At the r²SCAN level, Bi4As4O11S (P1) shows an electronic permittivity of 5.37.
According to Boltzmann equation in r²SCAN, monoclinic Nd₂Ti₂O₇ (P2₁) (temperature: 300) has a mean lattice thermal conductivity in r2SCAN at 300 K of 2.93 W/(m K), a lattice thermal conductivity in its worst direction at 300 K by the Boltzmann equation in r2SCAN of 1.94 W/(m K), a ratio of the best direction's lattice thermal conductivity to the worst's at 300 K by the Boltzmann equation in r2SCAN of 1.90, a mean width of the phonons, as a share of their frequency, in r2SCAN at 300 K of 2.7 % and a share of the lattice thermal conductivity that is tunnelling between modes at 300 K by the Boltzmann equation in r2SCAN of 25.00 %.
According to r²SCAN, from the optical spectrum, Ni₂Ir₂Pt (C2/m) (wavelength: 633, thickness: 10) has a plasma energy of the free electrons of 3.11 eV.
At the HSE level, V2O5 (I4/mmm) shows a calculated band gap of 1.1 eV. Measurements on V2O5 (Pmmn) find a band gap of 2.23 eV.
According to r²SCAN with independent particles and G0W0's gap, at long wavelengths, cubic BAs (F4̄3m) has a long-wave birefringence by independent particles of 0.000 and a long-wave refractive index by independent particles of 2.88. Experimentally, it has a refractive index of 3.29 (zincblende, 298 K).
According to r²SCAN, NaTiO₂ (Fd3̄m) (remark: the magnetic order is undecided) has a largest atomic moment of 0.56 μB and a magnetisation of 0.00 T.
At the r²SCAN level, Na₅Ca₃Pd (P6̄2m) shows a density of 1.79 g/cm³, an energy above competing phases of 54 meV/atom, a cohesive energy of 1.88 eV/atom and a states at Fermi level of 0.52 per eV per atom.
At the r²SCAN+rVV10 level, NaCaIn₄N₄ (P2/m) shows a bulk modulus of 93 GPa.
According to r²SCAN, TaBeB (I4₁md) has a bulk modulus of 255 GPa.
At the HSE level, AgBiSnSe₃ (P3m1) shows a calculated least direct gap of 0.63 eV.
At the HSE level, W₃Mo₂Te₆S₄ (P1) shows a calculated least direct gap of 1.57 eV.
According to r²SCAN, Tb2Sc3S7 (C2/m) has an energy of formation of -2.3 eV per atom.
At the r²SCAN+rVV10 level, AlSiS₃ (C2/m) shows a calculated band gap of 2.8 eV.
According to r²SCAN, rock-salt HfC (Fm-3m) has a density of 12.66 g/cm³, an energy above competing phases of -79 meV/atom, a cohesive energy of 8.07 eV/atom and a states at Fermi level of 0.12 per eV per atom. Experimentally, it has a density of 12.7 g/cm³ (face-centred cubic, theoretical density) and a cohesive energy of 1510 kJ/mol (B1).
According to r²SCAN, In₂GaAlP₄ (I4̄2m) has a density of 4.08 g/cm³, an energy above competing phases of 22 meV/atom and a cohesive energy of 3.58 eV/atom.
According to r²SCAN, LaMn₂NTe₂ (Imm2) has a density of 5.66 g/cm³, an energy above competing phases of 19 meV/atom and a cohesive energy of 4.39 eV/atom.